First-principles data

| Formula | Space group | System | Method | Ionization energy [eV] |
|---|---|---|---|---|
| ilmenite-type LiNbO3 | R-3 | (10-14) surface, ending in O over 2 O, from the bulk band edges | r²SCAN | 7.89 |
| barium manganese phosphide (BaMn2P2) | I4/mmm | (101) face, terminated by P over Mn, from the bulk band edges | HSE06 | 4.91 |
| 6H-Ru2InBa3O9(0001) slab | - | terminated by half a layer of In over 3 O, from the bulk band edges | r²SCAN | 4.94 |
| ordered Ga0.75Al0.25Sb(100) slab | P-43m | terminated by half a layer of Ga over 2 Sb, from the bulk band edges | r2SCAN+rVV10 | 4.56 |
| lithium strontium nitride (LiSrN) | P42/mmc | (100) face, terminated by half a layer of Li2N over Sr2N, from the bulk band edges | HSE06 | 3.09 |
| ordered Mg0.2Hg0.8S(001) slab | I-4m2 | terminated by half a layer of Hg over S and Mg, from the bulk band edges | r2SCAN+rVV10 | 5.78 |
| Ba3Nb2O2(PO4)4 | P-1 | (001) surface, ending in O over BaO, from the bulk band edges | HSE06 | 7.40 |
| strontium palladium oxide (Sr2PdO3) | Immm | (101) face, terminated by Sr over O, from the bulk band edges | r²SCAN | 2.30 |
| Ag2In2SeS3 | C2 | (001) surface, ending in S over In, from the bulk band edges | r2SCAN+rVV10 | 5.96 |
| Cu2In2Te3S | C2 | (20-1) surface, ending in Cu over S, from the bulk band edges | r2SCAN+rVV10 | 5.07 |
| lithium calcium gallium nitride (LiCaGaN2) | P21/c | (100) face, terminated by LiGa over N, from the bulk band edges | r²SCAN | 3.78 |
| ordered Hf0.875Zr0.125O2(001) slab | P-1 | terminated by 2 O over 2 Hf, 2 O, 2 O, 2 Hf, 2 O, 2 O and HfZr, from the bulk band edges | HSE06 | 7.61 |